First-principles data

pristine monoclinic HfO2(-111), surface Hf atom (bonded to 6 O, and to Cl of the adsorbate; 0.8 Å below the adsorbate-free surface's top heavy atom; one of 4 alike) beside reacted NbCl5 (split into Cl4Nb (on Hf and O) and Cl (on Hf)), coverage 0.76 per nm²; HSE06 ΔSCF on r2SCAN+rVV10 geometries (remark: its lab check passed, but had no case like this; its calibration, in a metal, may not carry over; other products may be lower; less sure for a transition metal in a compound); Hf 4f7/2 binding energy (referenced to the vacuum level of the adsorbate-free surface, calibrated to one measured line): 21.60 eV